Mg₂VO₄ (C2/m) by optB86b-vdW+U => largest spin moment on one atom 1.021 μB
LiScIrAs (F-43m) by DFT-PBEsol => computed band gap 0.00 eV
La₂ZnAl₃ (R-3m), at the lattice parameters of Sc₂ZnAl₃ by DFT-PBEsol (remark: without LO-TO splitting) => highest zone-center phonon frequency 452 cm⁻¹
Ag₃In (Pmm2) by MS-B86bl (remark: doubtful: the k-mesh, or the interpolation on it, may be too coarse) => density of states within about 0.2 eV of the Fermi level 0.271 states/eV per atom